Calculated properties

Task: estimate the LDA result for orthorhombic HfY4N5 (Immm, no. 71).
Answer: formation energy from the elements -2.09 eV atom⁻¹

Q: What does r2SCAN give for rhombohedral CrInSr3O6 (R-3c, no. 167)?
A: The formation energy from the elements is -2.69 eV atom⁻¹.

Q: What does PBEsol give for orthorhombic NiVB (Pnma, no. 62)?
A: The formation energy from the elements is -0.60 eV atom⁻¹.

Task: estimate the r2SCAN result for triclinic Hf11N12 (P-1, no. 2).
Answer: formation energy from the elements -1.94 eV atom⁻¹

Q: What does r2SCAN+rVV10 give for cubic TiSc3O (Pm-3m, no. 221)?
A: The formation energy from the elements is -1.26 eV atom⁻¹.

Task: estimate the r2SCAN+rVV10 result for orthorhombic RuK2ONCl5 (Pnma, no. 62).
Answer: formation energy from the elements -1.40 eV atom⁻¹

Task: estimate the r2SCAN result for Ag2Ga (P-62m).
Answer: formation energy from the elements -0.01 eV atom⁻¹

Task: estimate the r2SCAN result for tetragonal Fe4HfP2 (P42/mnm, no. 136).
Answer: formation energy from the elements -0.57 eV atom⁻¹

Q: What does r2SCAN give for Ba3Dy2O6 (I4/mmm)?
A: The formation energy from the elements is -3.26 eV atom⁻¹.

Q: What does HSEsol give for stannite ZnCu2SiTe4 (I-42m, no. 121)?
A: The formation energy from the elements is -0.29 eV atom⁻¹.

Q: What does r2SCAN give for orthorhombic TlY4S2 (Cmcm, no. 63)?
A: The formation energy from the elements is -1.51 eV atom⁻¹.

Task: estimate the r2SCAN result for Pd4AlGe3 (Cm).
Answer: formation energy from the elements -0.40 eV atom⁻¹